Computed values

Mo-site Sc (site 2 of 4) in Mo4SSeTe6 [P1, No. 1] (1 in 16) was studied in HSE06, where its theoretical largest eigenvalue gap in the neighborhood of the Fermi level equals 0.267 eV, its theoretical HOMO-LUMO energy gap ΔEHL equals 0.267 eV, its net spin magnetic moment per cell equals 1 μB and its maximum local spin moment equals 0.519 μB.